Calculated properties

At the one-shot HSE06 on r²SCAN+rVV10 orbitals and geometries level, a freestanding (100) film of orthorhombic TiO$_2$ (brookite, space group Pbca) with a thickness of 6 cation layers (indexed using lattice constants 9.2 × 5.4 × 5.1 Å, uncoated, variable-cell relaxation in plane, as-cut area basis) (remark: not checked against measurements; these methods wrongly put other TiO2 phases below rutile) shows an energy relative to the bulk rutile (P42/mnm) phase of 221.0 meV per cation and an energy of the crystal that it was cut from relative to the bulk rutile (P42/mnm) phase of -42.7 meV per cation.